First-principles data

Within r2SCAN+rVV10, a WSTe/MoS$_2$ heterobilayer is found to have a binding energy per unit area of 18.5 meV Å⁻², an interface spacing of 3.67 Å and an interfacial dipole step ΔV of -0.160 eV. a MoTeS/ZrSSe heterobilayer was studied in r2SCAN+rVV10, where its binding energy per unit area equals 15.7 meV Å⁻², its interface spacing equals 3.35 Å and its interfacial dipole step ΔV equals -0.00649 eV. SnSb2Te4 on TiNBr was studied in r2SCAN+rVV10 (remark: unreliable, as it has next to no gap), where its binding energy per unit area equals 13.0 meV Å⁻², its interface spacing equals 3.56 Å and its interfacial dipole step ΔV equals -0.664 eV. Sb2Te3 on In2Se3-tet was studied in r2SCAN+rVV10, where its binding energy per unit area equals 13.8 meV Å⁻², its interface spacing equals 3.52 Å and its interfacial dipole step ΔV equals -0.128 eV.